| formula | space group | case | functional | result |
|---|---|---|---|---|
| Ga3AlN2P2 | R3m | (11-20) surface plane, 7.0 Å slab | HSE06 hybrid DFT | electron affinity χ 3.97 eV |
| AuBi2Sb | R-3m | neutral Sb vacancy defect (Vac_Sb), simulation box of 28 atoms | r2SCAN+SOC | N(E) within ~0.4 eV of E_F 0.473 states/eV per atom |